Computed values

With DFT-PBEsol, we obtain for ZrRh8Sb2 (Immm) a minimum optical phonon frequency ω_min at the Γ point (imaginary modes negative) of 83.69 cm^-1.
Calculations on LaPd2SbP (P4/nmm) with PET-OMat-S (machine-learned potential) yield a minimum optical phonon frequency ω_min at the Γ point (imaginary modes negative) of 38.61 cm^-1.
Calculations on GeNi2Zn2 (#164) with MACE-MPA-0 (machine-learned potential) yield a minimum optical phonon frequency ω_min at the Γ point (imaginary modes negative) of 96.80 cm^-1.
Calculations on BaF8Sn2V (#2) with SevenNet-l3i5 (machine-learned potential) yield a minimum optical phonon frequency ω_min at the Γ point (imaginary modes negative) of 33.68 cm^-1.
With PET-MAD-S 1.6 (machine-learned potential), we obtain for Ca3Sr4 (#139) (remark: doubtful: it relaxed to a cell whose proportions differ from the given one's by over 8%) a minimum optical phonon frequency ω_min at the Γ point (imaginary modes negative) of 46.80 cm^-1.
With rVV10, we obtain for Hf3Te8Ti (#166) a minimum optical phonon frequency ω_min at the Γ point (imaginary modes negative) of 19.81 cm^-1.
With SevenNet-l3i5 (machine-learned potential), we obtain for Co2Ir2Ru (#164) a minimum optical phonon frequency ω_min at the Γ point (imaginary modes negative) of 52.42 cm^-1.
With DFT-PBEsol, we obtain for CrMnRuSb (F-43m) (remark: doubtful) a minimum optical phonon frequency ω_min at the Γ point (imaginary modes negative) of 197.2 cm^-1.
With DFT-PBEsol, we obtain for La2Pd2Pt (#71) a minimum optical phonon frequency ω_min at the Γ point (imaginary modes negative) of 67.52 cm^-1.
Calculations on Ga2N7Sc5 (#12) with MACE-MPA-0 (machine-learned potential) yield a minimum optical phonon frequency ω_min at the Γ point (imaginary modes negative) of -60.29 cm^-1.
Calculations on AuNi2Sb2Sn2 (#166) with SevenNet-0 (machine-learned potential) yield a minimum optical phonon frequency ω_min at the Γ point (imaginary modes negative) of 39.03 cm^-1.
With DFT-PBEsol, we obtain for AlTaTiW (#99) a minimum optical phonon frequency ω_min at the Γ point (imaginary modes negative) of 131.7 cm^-1.
With PET-OMAD-S (machine-learned potential), we obtain for Sc6SiZn5 (#65) a minimum optical phonon frequency ω_min at the Γ point (imaginary modes negative) of 59.87 cm^-1.
With DFT-PBEsol, we obtain for Mg2PdSn2 (I41/amd) a minimum optical phonon frequency ω_min at the Γ point (imaginary modes negative) of 49.39 cm^-1.
Calculations on Pd6SnTe2 (#189) with SevenNet-l3i5 (machine-learned potential) yield a minimum optical phonon frequency ω_min at the Γ point (imaginary modes negative) of 31.58 cm^-1.
Calculations on Ti3Cu2Al4 (C2/m) with PET-OMAD-S (machine-learned potential) yield a minimum optical phonon frequency ω_min at the Γ point (imaginary modes negative) of 99.51 cm^-1.